Q: What does r2SCAN give for RhGeF6 in No. 2?
A: The Rh 4d orbital occupancy per atom is 7.4, the centroid of the occupied Rh 4d PDOS (E_VBM = 0) is -0.83 eV, the Ge 4s orbital occupancy per atom is 0.5, the centroid of the occupied Ge 4s PDOS (E_VBM = 0) is -10.07 eV, the Ge 4p orbital occupancy per atom is 0.7 and the centroid of the occupied Ge 4p PDOS (E_VBM = 0) is -7.27 eV.

Q: What does r2SCAN give for RhCaGe2 in No. 71?
A: The Rh 4d orbital occupancy per atom is 8.5, the centre of gravity of the occupied Rh 4d states with respect to the Fermi energy is -2.62 eV, the Ge 4s orbital occupancy per atom is 1.5, the centre of gravity of the occupied Ge 4s states with respect to the Fermi energy is -8.52 eV, the Ge 4p orbital occupancy per atom is 2.9 and the centre of gravity of the occupied Ge 4p states with respect to the Fermi energy is -2.87 eV.

Q: What does r2SCAN give for Al4AuLaSi2 in No. 166?
A: The Al 3p orbital occupancy per atom is 2.1, the centre of gravity of the occupied Al 3p states with respect to the Fermi energy is -4.31 eV, the Si 3p orbital occupancy per atom is 3.1 and the centre of gravity of the occupied Si 3p states with respect to the Fermi energy is -3.09 eV.

Q: What does r2SCAN give for InPdLa in No. 62?
A: The In 5s orbital occupancy per atom is 1.1, the centre of gravity of the occupied In 5s states with respect to the Fermi energy is -5.87 eV, the In 5p orbital occupancy per atom is 2.1 and the centre of gravity of the occupied In 5p states with respect to the Fermi energy is -2.37 eV.